Computed values

beta-Si₃N₄, O in an interstitial position, net spin 0 μB at charge 0 and 1 μB at charge -1; DD-r2SCAN (remark: a lower electronic state was found; one charge is never the lowest (negative U); the carrier changes its orbital on the way; from an extrapolated curve; such barriers missed their lab check, and real ones can be far lower); classical electron-capture energy barrier from the crossing of the configuration-coordinate curves, initial charge 0: 0.00 eV
monoclinic HfO₂, Te substituting for O, on the O site with 4 Hf neighbours at a mean 2.20 Å, net spin 0 μB at charge +6 and 1 μB at charge +5; DFT (r2SCAN) (remark: it has rearranged away from the named sites; one charge is never the lowest (negative U); an unsure charge correction; one vibration describes it poorly; the host also self-traps holes; such barriers missed their lab check, and real ones can be far lower); classical hole capture barrier at charge +5 from the configuration coordinate diagram: 0.24 eV; activation barrier for capture of a hole at charge +5, Marcus model: 0.18 eV
monoclinic Ga₂O₃, Tc substituting for Ga, on the Ga site with 4 O neighbours at a mean 1.84 Å, net spin 1 μB at charge +3 and 2 μB at charge +2, in a metastable form at charge +2; HISS (remark: the host also self-traps holes; such barriers missed their lab check, and real ones can be far lower); classical hole capture barrier at charge +2 from the configuration coordinate diagram: 0.00 eV; activation barrier for capture of a hole at charge +2, Marcus model: 0.00 eV
4H-SiC (P63mc), B on Si's site, on the hexagonal site of Si, net spin 1 μB at charge 0 and 0 μB at charge -1; hybrid DFT (HSE06) (remark: the carrier changes its orbital on the way; from an extrapolated curve; such barriers missed their lab check, and real ones can be far lower); classical hole capture barrier at charge -1 from the configuration coordinate diagram: 0.05 eV
α-quartz SiO₂, Os substituting for Si, net spin 2 μB at charge -2 and 3 μB at charge -3; DD-r2SCAN (remark: a lower electronic state was found; an unsure charge correction; such barriers missed their lab check, and real ones can be far lower); classical electron-capture energy barrier from the crossing of the configuration-coordinate curves, initial charge -2: 0.00 eV; E_b (Marcus), electron capture, q = -2: 0.01 eV
diamond cubic Si, Nb substitutional, net spin 0 μB at charge +1 and 1 μB at charge 0; DFT (r2SCAN) (remark: one vibration describes it poorly; such barriers missed their lab check, and real ones can be far lower); classical hole capture barrier at charge 0 from the configuration coordinate diagram: 0.18 eV; activation barrier for capture of a hole at charge 0, Marcus model: 0.01 eV
monoclinic ZrO₂, Mo substituting for Zr, net spin 0 μB at charge +2 and 1 μB at charge +1; HISS (remark: the host also self-traps holes; such barriers missed their lab check, and real ones can be far lower); classical hole capture barrier at charge +1 from the configuration coordinate diagram: 0.52 eV; activation barrier for capture of a hole at charge +1, Marcus model: 0.38 eV
wurtzite GaN (P6₃mc), Tc substituting for Ga, net spin 1 μB at charge +1 and 0 μB at charge 0; hybrid DFT (HSE06) (remark: from an extrapolated curve; such barriers missed their lab check, and real ones can be far lower); classical hole capture barrier at charge 0 from the configuration coordinate diagram: 1.72 eV